Computed values

HSE06 predicts that CsKAuSb (P21/m) has a calculated bandgap energy of 1.15 eV.

PBEsol gives N2H8AtCl (F-43m) (at 3 GPa) (remark: without LO-TO splitting) a top zone-centre optical mode of 3084 cm⁻¹.

N12 gives Au6Sb3TeSe2 (Cm) a mean density of states in a window of roughly ±0.4 eV centred on E_F of 0.401 states/eV per atom.

PET-OMat-S (machine-learned potential) predicts that ScInAl2N4 (P-4m2) (+2.4% biaxial strain in the (001) plane) has a ΔE vs. the undeformed cell of 8.447 meV/atom and an average of the two in-plane principal stresses (tension taken as positive) of 4.258 GPa.

PBEsol gives ordered LiBa0.5Ca0.5Sb0.75As0.25 (Cm) (remark: doubtful: it relaxed to a cell whose proportions differ from the given one's by over 8%) a speed of sound (longitudinal, polycrystalline) of 4.188 km s⁻¹, a v_t (polycrystal) of 2.589 km s⁻¹ and a Debye temperature from elastic constants of 287.2 K.

PET-MAD-S 1.6+D3(BJ) (machine-learned potential) gives K2NaLiSSe (Pmm2) an average volume per atom of 24.5 Å3/atom.

PBEsol+D3(BJ) predicts that I4BrCl (P1) has an average volume per atom of 34.8 Å3/atom.

HSE06 predicts that TaLu2ScO7 (Cmcm) has an effective mass of electrons of 1.01 mₑ.

HSE06 gives Sn3Ge3S2Se2Te2 (Cm) (remark: doubtful: it relaxed to a cell whose proportions differ from the given one's by over 8%) a calculated bandgap energy of 0.81 eV.

rVV10 predicts that ScSiTe3 (P-31m) has an effective mass of electrons of 0.52 mₑ.

OFR2 predicts that ordered In0.4Ga0.2Al0.4As (I-4m2) has an effective mass of electrons of 0.06 mₑ.

WC predicts that MoTiZr (P3m1) has a mean density of states in a window of roughly ±0.2 eV centred on E_F of 1.010 states/eV per atom and an average band velocity magnitude at E_F of 2.795 10⁵ m/s.

HSE06 predicts that AlTa2C MAX phase (P6_3/mmc) (-1.2% biaxial strain in the (10-10) plane) has a mean density of states in a window of roughly ±0.2 eV centred on E_F of 0.281 states/eV per atom, a ΔE vs. the undeformed cell of 5.168 meV/atom and an average of the two in-plane principal stresses (tension taken as positive) of -4.973 GPa.

M08-SO gives TiK3NaS4 (P-43m) a calculated E_g^dir of 3.477 eV.

PET-OMat-S (machine-learned potential) predicts that Heusler InCu2Y (Fm-3m) has a minimum optical phonon frequency ω_min at the Γ point (imaginary modes negative) of 101.1 cm⁻¹.

rVV10 predicts that SnPt3S8 (P-3m1) has a minimum optical phonon frequency ω_min at the Γ point (imaginary modes negative) of 23.69 cm⁻¹.

LDA predicts that InO (I4/mmm) has an average volume per atom of 17.6 Å3/atom.

PBEsol gives Nb2S5 (C2/c) a minimum optical phonon frequency ω_min at the Γ point (imaginary modes negative) of 77.04 cm⁻¹.

BEEF-vdW gives ordered ZrS0.5Se0.5Te (Pm) an E_form of -1.18 eV/atom.

PBEsol gives RhIrCuW (I-4m2) an elastic stiffness constant C13 of 257.9 GPa, an elastic stiffness constant C33 of 447.0 GPa, an elastic stiffness constant C44 of 159.5 GPa, a Poisson's ratio (Hill) of 0.318, a speed of sound (longitudinal, polycrystalline) of 5.369 km s⁻¹ and a v_t (polycrystal) of 2.775 km s⁻¹.

LDA gives ZnLi4N2 (R-3m) an effective mass of electrons of 0.67 mₑ.

PBEsol gives Cd4ZnBeS6 (Cm) a speed of sound (longitudinal, polycrystalline) of 4.688 km s⁻¹, a v_t (polycrystal) of 2.295 km s⁻¹ and a Debye temperature from elastic constants of 275.7 K.

r2SCAN gives Ti2SiC (P4/mmm) (+0.5% uniaxial strain along [100]) a length of lattice vector c of 4.763 Å, a crystallographic density D_x of 4.233 g/cm³, an average nearest-neighbour interatomic distance of 2.365 Å, a minimum first-shell distance around C of 2.365 Å, a longest C–X distance (X = first-shell neighbor) of 2.381 Å and an average strain perpendicular to the loading direction of -0.127 %.

SCAN+rVV10 predicts that BaLi2P2 (I4/mmm) has an E_form of -1.01 eV/atom.